Compound & Symmetry & Case & Theory & Remark & Result \\
\hline
YIrSn & Pnma & (001) surface, 15.9 Å film & DFT-PBEsol & - & surface energy 1.51 J m-2 \\
Fe$_{7}$PtNi$_{6}$ & P4/mmm & - & DFT-HSE06 & doubtful: it relaxed to a cell whose proportions differ from the given one's by over 8% & electronic density of states near the Fermi level (within about 0.4 eV) 0.344 states/eV per atom; spin polarisation of the electronic states near the Fermi level -35.14 %; Hill-averaged shear modulus G$_{H}$ 73.70 GPa; modulus of elasticity (Hill average) 193.1 GPa; C$_{11}$ 315.2 GPa; C$_{12}$ 50.96 GPa \\
Ti$_{6}$C$_{3}$O$_{2}$ & C2/m & (110) surface, 8.7 Å film & TM & - & electronic density of states near the Fermi level (within about 0.2 eV) 0.572 states/eV per atom \\
Zr2Ti3Si4 & P21/c & - & DFT-r2SCAN & - & electronic density of states near the Fermi level (within about 0.4 eV) 0.588 states/eV per atom \\
TiCuAl$_{4}$ & I4/mmm & $\mathrm{Hf_{Ti}}$, 1 in 4 & PBEsol+DMFT & - & max. long-lived d moment (PM state) 0.414 μB; largest instantaneous d-shell magnetic moment 1.707 μB \\
SbTe & P-3m1 & $\mathrm{Re_{Sb}}$ (site 2 of 3), 1 in 18 & optPBE-vdW & doubtful & cell spin magnetic moment 0.244 μB; maximum local spin moment 0.118 μB \\
Sc$_{6}$NiZn$_{5}$ & Cmmm & (010) surface, 6.9 Å film & DFT-r2SCAN & - & vacuum work function 4.02 eV \\
tantalum monophosphide & I4$_{1}$md & $\mathrm{Mn_{Ta}}$, 1 in 18 & DFT-PBEsol & doubtful & substitutional energy 2.01 eV \\